Y8SbAs3Te4 (R-3m), neutral Te vacancy (site 1 of 2), 32-atom cell; DFT (LDA); average DOS within approximately ±0.4 eV of the Fermi level: 0.414 states/eV per atom
LaIrZn11 (P-1), neutral Zn vacancy (next to 1 Ir, 1 La and 12 Zn), 26-atom cell; hybrid DFT (HSE06); average DOS within approximately ±0.4 eV of the Fermi level: 0.309 states/eV per atom
K2N2Cl, (010) film, about 8 Å thick (on the ordered crystal's own axes), with Na for the outermost K; DFT-PBEsol; theoretical band-gap energy: 0.0 eV
Ca1 Ge2 Pt1 Zn1(100) surface (I-4m2), slab thickness = 4.2 Å; r2SCAN+SOC; work function: 3.7 eV
Cd3 Mg1 O6 Zn2 (Pm), neutral vacant O site (site 3 of 6), cell size N_atoms = 24; HISS; theoretical width of the largest electronic gap close to EF: 2.128 eV; theoretical HOMO-LUMO energy gap ΔEHL: 2.128 eV
Ag1 Au2 C6 Na3 (C2/m); HSEsol; longitudinal wave speed cL in a polycrystal: 4.003 km/s; vt (polycrystal): 2.191 km/s; elastic-constant Debye temperature TD: 277.3 K
Pt2Ge (P31m); hybrid DFT (HSE06); average DOS within approximately ±0.4 eV of the Fermi level: 0.180 states/eV per atom
Ge1 Hf1 Rh1 (P31m); hybrid DFT (HSE06); average DOS within approximately ±0.4 eV of the Fermi level: 0.411 states/eV per atom
Fe1 P1 Se1 (P21/c); hybrid DFT (HSE06); mean P–neighbor distance (4 nearest neighbors): 2.301 angstrom
Pd1 Rh2(100) surface (I4/mmm), slab thickness = 4.0 Å; r2SCAN+SOC; specific surface energy: 2.3 J m-2
La1 Pb1(001) surface (I41/amd), slab thickness = 16.6 Å; DFT (LDA); average DOS within approximately ±0.2 eV of the Fermi level: 0.841 states/eV per atom
Cd1 Pd1(110) surface (P4/mmm), slab thickness = 6.4 Å; DFT (r2SCAN); specific surface energy: 1.1 J m-2
Al1 In6 Sb7 (P1), neutral vacant In site (site 4 of 6), 28-atom host supercell, chemical potentials taken from the elemental phases; hybrid DFT (HSE06) (remark: doubtful: it includes the strain energy of another functional's geometry); formation energy E_f: 3.1 eV
Ca1 Ge2 In2(11-20) surface (P-3m1), slab thickness = 6.6 Å; optB88-vdW; work function: 4.3 eV
Rb2PdSSe (Cmc21), neutral H interstitial, 30-atom cell; SCAN+rVV10; net spin magnetisation per cell: 1 μ_B; maximum site-projected spin moment: 0.246 μ_B
Co4 Ir2 Ta1 Ti1 (Pmm2), neutral Ta on the Ir site (next to 6 Co, 2 Ir, 2 Ta and 2 Ti), cell size N_atoms = 32; DFT (r2SCAN); average DOS within approximately ±0.4 eV of the Fermi level: 0.775 states/eV per atom
Co7 Rh3(010) surface (Amm2), slab thickness = 12.8 Å; DFT-PBEsol; net spin moment: 1.4 Bohr magnetons per atom
BaNiO3 (P63mc), P substituting for Ni, 16.7% P; DFT-PBEsol (remark: doubtful: the cell may not be fully relaxed); theoretical width of the largest electronic gap close to EF: 1.055 eV
K1 Se3 Tl1(110) surface (Cmc21), slab thickness = 12.0 Å; DFT (r2SCAN); EA: 3.9 eV
Pt1 S4 Se2 Sn2 (Cm); PET-OMat-S+D3(BJ) (machine-learned potential) (remark: doubtful: it relaxed to a cell whose proportions differ from the given one's by over 8%); shear modulus (VRH average): 27.27 GPa; Young's modulus E in the Hill approximation: 67.81 GPa; VRH Poisson's ratio: 0.244
Hf4SnSe10 (C2/m), neutral Se vacancy (site 2 of 5), 30-atom cell, from the pure elements; PET-OMat-S+D3(BJ) (machine-learned potential); formation energy E_f: 2.4 eV
C1 Ca1 La2 Sn1 (P2/m); DFT-PBEsol; average DOS within approximately ±0.4 eV of the Fermi level: 0.362 states/eV per atom
cesium auride oxide(10-10) surface (P63/mmc), slab thickness = 13.4 Å; hybrid DFT (HSE06); theoretical band-gap energy: 2.4 eV
Ag2 Se2 Sn1 Te1(010) surface (Cmc21), slab thickness = 11.3 Å; DFT-PBEsol; theoretical band-gap energy: 0.5 eV
copper selenophosphate (Pmn21), P-site C, on 1 of 4 sublattice sites; r2SCAN+SOC (remark: doubtful: it includes the strain energy of another functional's geometry); energy of substitution: 2.6 eV
Al1 Cu2 In1 O4 (Pmma), neutral In self-interstitial, 32-atom host supercell, chemical potentials taken from the elemental phases; MACE-MPA-0 (machine-learned potential); formation energy E_f: 2.8 eV
La2Ni4AgGe3 (C222), As substituting for Ge (4-fold site), 1 in 9; PET-OMAD-S (machine-learned potential); energy of substitution: -0.4 eV
As4 Ga2 Sr3 (C2/c); DD-RSH-CAM; theoretical width of the largest electronic gap close to EF: 1.423 eV; theoretical HOMO-LUMO energy gap ΔEHL: 1.423 eV
Al3 Cu1 Ti2(10-10) surface (P63/mmc), slab thickness = 13.3 Å; DFT (r2SCAN); net spin moment: 0.3 Bohr magnetons per atom
Ga2 Se5 (I4/m), Ga-site Si, on 1 of 8 sublattice sites; DFT-PBEsol; energy of substitution: 1.4 eV
ordered SrSe0.25Te0.75 (Cmmm); AM05; vt (polycrystal): 2.196 km/s; elastic-constant Debye temperature TD: 221.5 K
La2Co2Ge2N (C2/m), (010) surface, 3.9 Å film; DFT (LDA); average DOS within approximately ±0.2 eV of the Fermi level: 0.789 states/eV per atom